Calculated properties

| Compound | Space group | System | Functional | Theoretical smallest direct gap [eV] |
|---|---|---|---|---|
| α-tetrathiafulvalene (C6H4S4) | P21/c | at 2 GPa | HSE06+D3(BJ) | 1.960 |